Q: What does HSE give for a neutral Mg-site vacancy in RbMgBO3 [P213, No. 198] (24-atom supercell, referenced to the pure elements) (remark: doubtful: it includes the strain energy of another functional's geometry)?
A: The E_f is 9.51 eV.

Q: What does SevenNet-l3i5 (machine-learned potential) give for neutral antisite Hf on the Rh sublattice in MgHfRh4Zn2 [P4/mmm, No. 123] (32-atom supercell, referenced to the pure elements)?
A: The E_f is 1.24 eV.

Task: estimate the r2SCAN+D3(BJ)+SOC result for a neutral S-site vacancy in AgAlGeS4 [I-4, No. 82] (35-atom supercell, referenced to the pure elements) (remark: doubtful: it includes the strain energy of another functional's geometry).
Answer: E_f 2.63 eV

Q: What does MACE-MPA-0 (machine-learned potential) give for a neutral Sb-site vacancy (4-fold site) in BaCu2Sb2 [P4/nmm, No. 129] (30-atom supercell, referenced to the pure elements)?
A: The E_f is 0.80 eV.

Q: What does GGA-PBEsol give for a neutral Ni vacancy (site 3 of 4) in Fe4CoNi7 [P-1] (24-atom cell, from the pure elements)?
A: The E_f is 2.12 eV.

Task: estimate the GGA-PBEsol result for a neutral Zr-on-Mn antisite in HfZrMnFe [F-43m] (32-atom cell, from the pure elements).
Answer: E_f 1.70 eV

Task: estimate the GGA-PBEsol result for a neutral Pd-site vacancy (site 1 of 3) in Pd3NiSe6 [R3, No. 146] (30-atom supercell, referenced to the pure elements).
Answer: E_f 1.22 eV

Q: What does LDA give for neutral antisite Si on the Sn sublattice in Nb4C2SiSn [P-6m2, No. 187] (32-atom supercell, referenced to the pure elements) (remark: doubtful: it includes the strain energy of another functional's geometry)?
A: The E_f is 0.35 eV.

Q: What does MS-B86bl give for a neutral Zr-site vacancy (site 2 of 2) in Hf2Zr2MoC5 [R3m, No. 160] (30-atom supercell, referenced to the pure elements) (remark: doubtful: it includes the strain energy of another functional's geometry)?
A: The E_f is 9.19 eV.

Task: estimate the LDA result for a neutral Cu-site vacancy in CrPt6Cu [Fm-3m, No. 225] (32-atom supercell, referenced to the pure elements) (remark: doubtful: it includes the strain energy of another functional's geometry).
Answer: E_f 1.77 eV

Task: estimate the OFR2 result for neutral antisite Bi on the Sb sublattice (site 1 of 2) in Y6As2Sb3Bi [P-1, No. 2] (36-atom supercell, referenced to the pure elements) (remark: doubtful: it includes the strain energy of another functional's geometry).
Answer: E_f 0.55 eV

Q: What does LDA give for neutral antisite Hf on the vanadium sublattice in Hf2VPtN [P4/mmm, No. 123] (30-atom supercell, referenced to the pure elements) (remark: doubtful: it includes the strain energy of another functional's geometry)?
A: The E_f is 0.02 eV.

Task: estimate the PET-OMat-S (machine-learned potential) result for the neutral Pt self-interstitial in ScPt3Ga3 [R-3, No. 148] (28-atom supercell, referenced to the pure elements).
Answer: E_f 0.62 eV

Q: What does optB86b-vdW give for a neutral U-on-Zn antisite in UNi4Zn [F-43m] (24-atom cell, from the pure elements) (remark: doubtful: it includes the strain energy of another functional's geometry)?
A: The E_f is 0.82 eV.

Task: estimate the SG4 result for neutral antisite S on the Sb sublattice (site 2 of 4) in Sb4SSe3Te2 [Cm, No. 8] (30-atom supercell, referenced to the pure elements) (remark: doubtful: it includes the strain energy of another functional's geometry).
Answer: E_f 1.55 eV

Q: What does r2SCAN+SOC give for a neutral Mo-on-Ta antisite (site 2 of 2) in Ta3Mo5 [Cmmm] (32-atom cell, Mo-rich) (remark: doubtful: it includes the strain energy of another functional's geometry)?
A: The E_f is -0.15 eV.

Q: What does SOGGA give for a neutral Ba-on-In antisite (site 1 of 3) in BaAg6In6 [C2/m] (26-atom cell, from the pure elements) (remark: doubtful: it includes the strain energy of another functional's geometry)?
A: The E_f is 0.34 eV.

Task: estimate the HSE result for neutral antisite Hf on the W sublattice (site 1 of 2) in HfW2TiO8 [Imm2, No. 44] (36-atom supercell, referenced to the pure elements) (remark: doubtful: it includes the strain energy of another functional's geometry).
Answer: E_f -5.86 eV

Q: What does LDA give for neutral antisite In on the Au sublattice (next to 5 Au, 4 In and 1 Sn) in Au6In2Sn [C2/m, No. 12] (27-atom supercell, referenced to the pure elements) (remark: doubtful: it includes the strain energy of another functional's geometry)?
A: The E_f is -0.07 eV.

Q: What does r2SCAN+D3(BJ) give for a neutral S-site vacancy (site 3 of 3) in MoVS3Te [P-6m2, No. 187] (36-atom supercell, referenced to the pure elements)?
A: The E_f is 1.58 eV.

Task: estimate the GGA-PBEsol result for a neutral Ca vacancy (site 2 of 3) in Ca5Pd4Au [P4/mmm] (40-atom cell, from the pure elements).
Answer: E_f 2.73 eV

Task: estimate the PET-OMAD-S (machine-learned potential) result for a neutral Ga-site vacancy (site 3 of 3) in Ga6AlAs7 [Imm2, No. 44] (28-atom supercell, referenced to the pure elements).
Answer: E_f 3.09 eV

Q: What does GGA-PBEsol give for a neutral H interstitial defect in Zr7C2N5 [P-1, No. 2] (28-atom supercell, referenced to the pure elements)?
A: The E_f is 1.15 eV.

Q: What does MACE-MPA-0 (machine-learned potential) give for a neutral Rh vacancy (next to 1 Au and 6 La) in La6Rh2CoAu [R3] (30-atom cell, from the pure elements)?
A: The E_f is 1.81 eV.